H2O(ads) → OH(ads) + H(ads) on Mo(110) at a (CH3)3CN precoverage of 2.9 nm⁻², 1.75 nm² cell by harmonic transition-state theory on r²SCAN+rVV10//rev-vdW-DF2 (remark: the same calculation in rev-vdW-DF2 missed its lab check on clean surfaces' barriers; any barrier to entering the layer is left out) -> log10 of the reactive uptake coefficient at 300 °C, excluding site blocking by the layer -0.2
the reaction MoOCl4* → MoCl4* + O* on Si-terminated Mo3Si(110) precovered with 7.4 Cl per nm², 1.35 nm² cell by harmonic transition-state theory on r²SCAN+rVV10//rev-vdW-DF2 (remark: the same calculation in rev-vdW-DF2 missed its lab check on clean surfaces' barriers; the layer rearranges into a higher form than its reference, and a lower one may exist; any barrier to entering the layer is left out; may be too fast, as any rise to the separated fragments isn't counted) -> log10 of the reactive uptake coefficient at 300 °C, excluding site blocking by the layer -5.8
O abstraction from HCOOH* forming CHOH* and O* on Ir(111) functionalized with 3.1 acac per nm², 1.61 nm² cell, acac: acetylacetonate by harmonic transition-state theory on optB88-vdW//rev-vdW-DF2 (remark: the same calculation in rev-vdW-DF2 missed its lab check on clean surfaces' barriers; the layer has a lower arrangement that the search missed; counts from the reactant's rearranged layer; the top may be too high, as its layer is in a higher form than the reactant's; the search may have missed a lower arrangement of the layer) -> log10 of the reactive uptake coefficient at 300 °C, excluding site blocking by the layer -15.1
the reaction Co(CH2CHCH2)(CO)3* → Co(CO)3* + CH2CHCH2* on Co/Si-terminated CoSi(100) precovered with 15.4 H per nm², 1.56 nm² cell by harmonic transition-state theory on rev-vdW-DF2 (remark: this method missed its lab check on clean surfaces' barriers; DFT didn't follow the whole path; may be too fast, as any rise to the separated fragments isn't counted) -> log10 of the reactive uptake coefficient at 300 °C, excluding site blocking by the layer -5.5
the reaction Si2H6* → 2 SiH3* on Rh(211) precovered with 5.6 Cl per nm², 1.07 nm² cell by harmonic transition-state theory on optB88-vdW//rev-vdW-DF2 (remark: the same calculation in rev-vdW-DF2 missed its lab check on clean surfaces' barriers; the path may rise further; any barrier to entering the layer is left out; only an estimate, as no saddle converged) -> log10 of the reactive uptake coefficient at 300 °C, excluding site blocking by the layer -0.7
elementary step Al(CH3)2Cl* → Al(CH3)2* + Cl* on CoAl(110) (Al/Co termination, CH3 precoverage 6.6 nm⁻²), 0.91 nm² cell by harmonic transition-state theory on optB88-vdW//rev-vdW-DF2 (remark: the same calculation in rev-vdW-DF2 missed its lab check on clean surfaces' barriers; the barrier may be too high, as the path starts above the reactants' lowest state; the saddle has no imaginary mode on a rigid slab; the layer rearranges into a higher form than its reference, and a lower one may exist; any barrier to entering the layer is left out) -> log10 of the reactive uptake coefficient at 300 °C, excluding site blocking by the layer -8.6
Al(CH3)2F* → Al(CH3)2* + F* on Pt(111) by harmonic transition-state theory on optB88-vdW//rev-vdW-DF2 (remark: the same calculation in rev-vdW-DF2 missed its lab check on barriers; the barrier may be far too high, as the path may not begin at the reactant's lowest pose; a reactant or product has no intact minimum) -> log10 of the reaction probability per gas-surface collision at 300 °C -0.3
reaction Al(C2H5)3* → Al(C2H5)2* + C2H5* on Al/Sc-terminated Al3Sc(111) precovered with 3.4 N(CH3)2 per nm², 1.16 nm² cell by harmonic transition-state theory on optB88-vdW//rev-vdW-DF2 (remark: the same calculation in rev-vdW-DF2 missed its lab check on clean surfaces' barriers; the layer rearranges into a higher form than its reference, and a lower one may exist; any barrier to entering the layer is left out; may be too fast, as any rise to the separated fragments isn't counted) -> log10 of the reactive uptake coefficient at 300 °C, excluding site blocking by the layer -9.4
O3* → O2* + O* on Ru(0001) precovered with 9.8 O/nm², 1.02 nm² cell by harmonic transition-state theory on rev-vdW-DF2 (remark: this method missed its lab check on clean surfaces' barriers; any barrier to entering the layer is left out; no saddle was found on the path) -> log10 of the reactive uptake coefficient at 300 °C, excluding site blocking by the layer 0.0
reaction MoO2Cl2* → MoOCl2* + O* on Si-terminated tetragonal MoSi2(112) precovered with 6.5 CH3 per nm², 1.24 nm² cell by harmonic transition-state theory on optB88-vdW//rev-vdW-DF2 (remark: the same calculation in rev-vdW-DF2 missed its lab check on clean surfaces' barriers; the layer has a lower arrangement that the search missed; the surface itself rearranges; the layer rearranges into a higher form than its reference, and a lower one may exist; may include a further rebuilding of the surface; may be too fast, as any rise to the separated fragments isn't counted) -> log10 of the reactive uptake coefficient at 300 °C, excluding site blocking by the layer 0.0
SiH2Cl2* dissociation into SiHCl2* and H* on Si-terminated NbSi2(10-12) with 9.1 preadsorbed Cl atoms per nm², 1.53 nm² cell by harmonic transition-state theory on optB88-vdW//rev-vdW-DF2 (remark: the same calculation in rev-vdW-DF2 missed its lab check on clean surfaces' barriers; the layer has a lower arrangement that the search missed; the surface itself rearranges; counts from the reactant's rearranged layer; the top may be too high, as its layer is in a higher form than the reactant's; the search may have missed a lower arrangement of the layer; may include a further rebuilding of the surface; the barrier may be far too high, as the top wasn't joined to the reactant; any barrier to entering the layer is left out; no saddle, as the path falls straight to the products) -> log10 of the reactive uptake coefficient at 300 °C, excluding site blocking by the layer -14.3
the reaction AlH3(N(CH3)3)* → AlH3* + N(CH3)3* on Al/Ni-terminated NiAl(110) precovered with 2.4 dmap per nm², 1.64 nm² cell, dmap: 1-dimethylamino-2-propoxide by harmonic transition-state theory on optB88-vdW//rev-vdW-DF2 (remark: the same calculation in rev-vdW-DF2 missed its lab check on clean surfaces' barriers; the layer has a lower arrangement that the search missed; the barrier may be far too high, as the path may not begin at the reactant's lowest pose; any barrier to entering the layer is left out; may be too fast, as any rise to the separated fragments isn't counted) -> log10 of the reactive uptake coefficient at 300 °C, excluding site blocking by the layer -0.1